Computed values

formula, space group, case, method, result
ordered Mg₀.₅Hg₀.₅CrO₄, "C2/m, No. 12", -, r²SCAN+rVV10, density 4.79 g/cm³; E_compound − E_competing phases -1 meV per atom; atomization energy per atom 4.57 eV per atom
CuNbCl6, P1, -, r²SCAN+D4, cell volume per atom 24.0 Å³/atom
Ga₂In₂Sr, "I4/mmm, No. 139", element: Sr, "PBEsol, harmonic", "lowest zone-centre optic phonon wavenumber calculated with PBEsol (negative when imaginary) 39 cm-1; highest Γ-point phonon frequency without LO-TO splitting (PBEsol) 233 cm-1; PBEsol-calculated frequency of the lowest-lying cell-doubling phonon (negative for an unstable mode) 43 cm-1; GGA-PBEsol frequency of the leading phonon instability (negative, 0 if absent) 0 cm-1; PBEsol highest phonon frequency ω_max 233 cm-1; average phonon wavenumber in GGA-PBEsol 108 cm-1"
AlTi₄C₂P, "P6̄m2, No. 187", -, DFT (PBEsol), cell volume per atom 13.0 Å³/atom
Na5TiN3, P-62m, -, DFT (r2SCAN), cell volume per atom 16.1 Å³/atom
Sn₂Mg₂ScLi, "P4̄m2, No. 115", -, DD-r²SCANH with spin-orbit coupling, lowest direct band-to-band transition energy minus band gap in DD-r2SCANH 0.27 eV
Ac₂BaTe₃S₃, "Pmmn, No. 59", -, r²SCAN+rVV10, spectral width of the transparent region above the lowest plasmon frequency 0.34 eV; energy width of the hyperbolic regime 2.21 eV; metric chroma (C*) 56; L* value 79; CIE a* -6; CIELAB yellow-blue coordinate b* 56
GaBe₂CuSe₄, "I4̄, No. 82", -, hybrid DFT (HSE06), computed Eg^dir 2.49 eV
CuDyTl₂Te₃, "R3m, No. 160", -, DFT (r2SCAN), formation energy per atom -0.80 eV per atom
BiPb₂Ba₆, "I4mm, No. 107", -, DFT (PBEsol), magnetic moment per atom 0.00 μB/atom
ScCsI₄, "I4₁/a, No. 88", -, r²SCAN+rVV10, cell volume per atom 49.4 Å³/atom
RaPbO3, Pm-3m, -, r²SCAN+rVV10, magnetic moment per atom 0.00 μB/atom